Computed values

clean W(110) surface, surface W atom (bonded to 10 W, and to Cl of the adsorbate; level with the adsorbate-free surface's top heavy atom; one of 2 alike) beside reacted HCl (split into Cl (on W) and H (on W)), surface coverage 0.88 nm⁻² / RPBE ΔSCF on r²SCAN+rVV10 geometries (remark: its lab check passed, but had no case like this; other products may be lower) / EB(W 4f7/2) (EF = 0, calibrated to one experimental line): 31.24 eV / XPS chemical shift of W 4f7/2 from the substrate component: -0.15 eV
m-HfO2(010) between two W(110) contacts (5.6 extra O/nm²), W atom (bonded to 2 O at 2.13 to 2.17 Å and 8 W at 2.63 to 3.25 Å; in the electrode's outer plane) in a stack / r²SCAN ΔSCF (remark: atoms' shifts narrowly missed their lab check; one small model of the interface) / EB(W 4f7/2) relative to EF, calibrated to one measured peak: 31.56 eV / relative W 4f binding energy (mean line inside the electrode set to zero): 0.47 eV
α-cristobalite SiO2(101) surface with 4.9 single silanol groups per nm², W atom (bonded to O and 4 F, and to O of the surface) of intact adsorbed WOF4, surface coverage 0.61 nm⁻² / r²SCAN ΔSCF on r²SCAN+rVV10 geometries (remark: its lab check passed, but had no case like this; its calibration, in a metal, may not carry over; less sure, as electrons probably drifted into a level that the hole pulls down; functionals disagree widely; less sure for a transition metal in a compound) / W 4f7/2 BE (vs. E_vac of the adsorbate-free surface, one-point calibration to experiment): 43.41 eV
a-Al2O3 between two W(110) contacts (6.2 extra O/nm²), W atom (bonded to 1 O at 2.27 Å, 8 W at 2.60 to 3.40 Å and 1 Al at 2.73 Å; in the electrode's outer plane) in a stack / LAK ΔSCF on r²SCAN geometries (remark: atoms' shifts narrowly missed their lab check; one small model of the interface; the stack has a lower, rebuilt form) / EB(W 4f7/2) relative to EF, calibrated to one measured peak: 30.97 eV / relative W 4f binding energy (mean line inside the electrode set to zero): -0.22 eV
surface-hydroxylated m-HfO2(-111) (2.3 OH_t and 2.3 OH_br per nm²), W atom (bonded to 6 F, and to 2 O of the surface) of intact adsorbed WF6, surface coverage 0.76 nm⁻² / PBEsol ΔSCF on r²SCAN+rVV10 geometries (remark: its lab check passed, but had no case like this; its calibration, in a metal, may not carry over; less sure, as electrons probably drifted into a level that the hole pulls down; functionals disagree widely; less sure for a transition metal in a compound) / W 4f7/2 BE (vs. E_vac of the adsorbate-free surface, one-point calibration to experiment): 41.81 eV